Task: estimate the HISS result for a substitutional Os impurity at the Si site (Os_{Si}) in alpha-quartz SiO2 (spin state with total moment 2 μB for defect charge 0 and 3 μB for defect charge -1, metastable form of the defect at charge 0) (remark: a lower electronic state was found; such barriers missed their lab check, and real ones can be far lower).
Answer: classical activation energy for electron capture at charge 0, from the CC diagram 1.05 eV, electron capture barrier from Marcus theory (initial charge state 0) 0.91 eV and non-radiative hole-capture barrier by Marcus theory, starting from charge state -1 2.26 eV

Q: What does transition-state theory on RPBE give for a lone Ni adatom on Ni(111) strained biaxially by −1.5% (remark: not checked against measurements; only a scale, as the barrier is under 3 kT)?
A: The per-path rate constant for hopping in the lowest-barrier direction at 100 °C is 1.4e+11 s⁻¹, the per-path rate constant for hopping in the lowest-barrier direction at 250 °C is 3e+11 s⁻¹ and the per-path rate constant for hopping in the lowest-barrier direction at 400 °C is 4.8e+11 s⁻¹.

Task: estimate the ωB97M-V//r²SCAN+rVV10 result for NO on Si(100)-(2×1) where every dimer carries one OH on one atom and one H on the other, the OH always on the same side of the row (coverage 0.85 per nm², reacted: its N on 2 Si, its O on 1 Si, inserted into a surface bond, and in the surface 2 Si-Si bonds opened) (remark: not checked against measurements; other products may be lower).
Answer: energy of reactive adsorption from the gas phase, negative for exothermic adsorption -1.69 eV

Q: What does r²SCAN ΔSCF on HSE06 geometries give for a Zr atom (bonded to 5 O at 1.96 to 2.19 Å; 0.7 Å into the amorphous SiO2 from the SiO2/ZrO2 interface nearest the channel's upper face) in a stack of Si(001)/SiO2/ZrO2 stack (remark: atoms' shifts narrowly missed their lab check; one small model of the interface; a final state kept from drawing electrons into an empty level; includes this model's interface dipole)?
A: The Zr 3d chemical shift from the average binding energy in the bulk-like region of the amorphous ZrO2 is 0.65 eV.

Q: What does r²SCAN+rVV10 + harmonic transition-state theory on rescaled rev-vdW-DF2 geometries and vibrations give for inward diffusion of H at the Al-terminated Al3Ti(110) surface (1.4 H atoms/nm², from its most stable site up to 2.15 Å deep to that 2.15 to 4.3 Å deep, no tunneling) (remark: not checked against measurements)?
A: The base-10 logarithm of the rate constant in s⁻¹ at 200 °C is 10.7, the base-10 logarithm of the rate constant in s⁻¹ at 300 °C is 11.1 and the base-10 logarithm of the rate constant in s⁻¹ at 400 °C is 11.4.

Task: estimate the r²SCAN ΔSCF on HSE06 geometries result for a Si atom (bonded to 1 F at 1.61 Å and 3 Si at 2.33 to 2.35 Å; bonded to the added F; 1.0 Å into the Si from the interface) at a Si dangling bond (backed by three Si, a model of the Pb1 centre) with added F (charge 0; 0.2 Å into the Si from the interface) in a stack of SiO2 on Si(001) (model 3) (remark: atoms' shifts narrowly missed their lab check; one small model of the interface; the frozen core made Si's shifts 12% too large in test molecules).
Answer: Si 2p core-level shift relative to the mean binding energy inside defect-free Si 1.07 eV

Q: What does DFT-HSE06 give for a substitutional Cd impurity at the Si site (Cd_{Si}) in zinc-blende Si0.5Ge0.5 (ordered alloy, total magnetic moment 1 μB for q = -1 and 0 μB for q = -2) (remark: such values missed their lab check)?
A: The relaxation energy in charge state -1, from the equilibrium geometry of charge state -2 is 0.09 eV, the Huang-Rhys parameter for charge state -1, from the relaxed geometry of charge state -2 is 5.2, the accepting-mode phonon energy ħΩ for charge state -1, along the -1/-2 configuration coordinate is 18 meV, the relaxation energy in charge state -2, from the equilibrium geometry of charge state -1 is 0.14 eV, the Huang-Rhys parameter for charge state -2, from the relaxed geometry of charge state -1 is 7.1 and the accepting-mode phonon energy ħΩ for charge state -2, along the -1/-2 configuration coordinate is 20 meV.

Task: estimate the HSE06 on r²SCAN geometries result for interstitial H (charge 0; as H on metal; nearest metals Zn at 1.7 Å, Zn at 2.3 Å, Zn at 2.9 Å, Ga at 3.1 Å and In at 3.4 Å) in amorphous InGaZnO4 of low density (5.24 g/cm³) (remark: not checked against measurements; a learned potential made the glass; this form is never the stable one in HSE06).
Answer: root-mean-square width of the entire electron spin resonance spectrum arising from indium, gallium and hydrogen hyperfine interactions 20.1 mT, second-moment width √M2 of the full In, Ga and H ESR hyperfine envelope omitting the nucleus with the largest share of M2 3.9 mT and unpaired-spin participation ratio relative to the cell size (about 170 atoms) 0.027

Q: What does r²SCAN-D4//ωB97X-D3(BJ) give for the gas-phase dissociative electron attachment e⁻ + ZnMe(OAc) → Zn(OAc)⁻ (rearranged) + CH3 (remark: not checked against measurements)?
A: The thermochemical threshold at 0 K is 1.24 eV.

Q: What does r²SCAN+rVV10 give for isolated Pb atom on a suspended pristine 1T-TiS2 monolayer (remark: this method missed its lab check)?
A: The binding energy at the most stable site, relative to the free atom (positive = bound) is 3.29 eV, the saddle-point energy for passing through, measured from the free-atom limit is 1.76 eV, the energy at the most stable site relative to bulk Pb is -0.19 eV and the transition-state energy for passing through the sheet, relative to bulk Pb is 4.87 eV.

Task: estimate the r²SCAN+rVV10 result for the reaction O-H* + SiMe3(NC4H8) → O-SiMe3* + pyrrolidine (first ligand exchange) on hydroxylated α-Al2O3(0001), with 15.3 bridging OH per nm² (1.37 nm² cell) (remark: not checked against measurements).
Answer: adsorption energy prior to reaction, negative for binding -0.89 eV, energy of reaction between isolated reactants and isolated products -0.49 eV, ΔE_rxn from the separated reactants to the adsorbed products, prior to desorption -0.93 eV and energy required to desorb the gaseous product 0.43 eV

Task: estimate the DFT-r2SCAN result for Pb-doped Si (Fd-3m, 3.12 at.% substitutional Pb, 1.5×10²¹ cm⁻³) (neutral dopants in a periodic supercell, undoped r2SCAN lattice parameters) (remark: not checked against measurements).
Answer: calculated lattice-strain contribution to the doping-induced band gap change 0.039 eV

Task: estimate the PBE0-D3(BJ)/SMD//B3LYP-D4 result for the aqueous cleavage of the Si-N bond of Si(NHSiH3)3-NH2 (a cluster model of silicon nitride) by water (helped by NH4⁺) (3 further explicit waters, etchant at 1 mol/L, associative path) (remark: this method missed its lab check; the vibrations don't confirm a saddle; ωB97M-V's Si-N barriers are far below those from measured etch rates).
Answer: Gibbs energy of activation at 25 °C taken as the largest increase from the reactants or any preceding minimum 57.2 kJ mol⁻¹ and base-10 logarithm of the per-bond Eyring rate in s⁻¹ at 25 °C and an etchant concentration of 1 mol L⁻¹ 2.8

Q: What does RPBE//rev-vdW-DF2 give for SiHF2(ads) → SiHF(ads) + F(ads) on Si-terminated Mo3Si(110) (remark: not checked against measurements)?
A: The energy of reaction with all species adsorbed separately is 0.22 eV.

Q: What does optB88-vdW//r²SCAN+rVV10 give for the reaction Ru(EtCp)2 → C14H17Ru* + H* (by C-H scission; Ru(EtCp)2 = bis(ethylcyclopentadienyl)ruthenium) at a full inhibitor layer of butylphosphonic acid (bound by BuPO3H2 → PC4H10O3* + ½ H2; 5.9 per nm²), less one molecule per cell, on pristine Mo(110) (cell footprint 1.54 nm²) (remark: not checked against measurements; a structure isn't fully relaxed; from a constrained structure, not a true saddle; the reference layer relaxed to a lower form)?
A: The transition-state energy referenced to the reactants at infinite separation is 3.70 eV, the activation barrier from the adsorbed state is 4.56 eV and the ΔETS = ETS(with inhibitor) − ETS(without inhibitor), best site on each surface is 6.19 eV.

Task: estimate the a mean-field microkinetic model on RPBE//rev-vdW-DF2 (worse than guessing on published processes) result for thermal ALD of Ni2Si on Ni-terminated δ-Ni2Si(100) (axes b < a < c) from Ni(CO)4, then SiH2Cl2 (doses: 10 Pa for 2 s then 100 Pa for 10 s, with 5 s purges) (remark: this model missed its lab check; growth from the precursor alone may be false; the model has no sink for the precursor's carbon, so any that stays limits growth; some by-products' volatility is assumed; unlimited, CVD-like growth from an endless supply of gas).
Answer: net Ni deposition per ALD cycle at 200 °C 1900 atoms/nm² and net Si deposition per ALD cycle at 200 °C 1300 atoms/nm²